Calculated properties

When an O vacancy with added Cl near the interface of amorphous HfO2 on amorphous InGa3Zn2O8 (0.7 Å into the amorphous InGa3Zn2O8 from interface 1) is calculated with DFT (r2SCAN) (remark: one site in one model; shallow levels aren't counted), the stable defect charge from VBM to CBM of amorphous InGa3Zn2O8 is 1 e.

We ran hybrid DFT (HSE06) on an O vacancy with added H near the interface of amorphous Al2O3 on amorphous InGa3Zn2O8 (0.7 Å into the amorphous Al2O3 from interface 1) (remark: one site in one model; shallow levels aren't counted; the passivant doesn't stay bonded at the defect; includes a wider rearrangement of the stack) and found that its stable defect charge from VBM to CBM of amorphous InGa3Zn2O8 is 3 e.